- MgBiSbF₁₂ (P1, triclinic), +3% biaxial strain in the (001) plane, other dimensions held: HSE06+D3(BJ) computed minimum direct band gap 5.265 eV, strain energy E_s 4.408 meV/atom, average in-plane stress (tensile positive) 1.585 GPa
- NaGeH₃ (R3m, rhombohedral): DD-r²SCANH computed minimum direct band gap 3.975 eV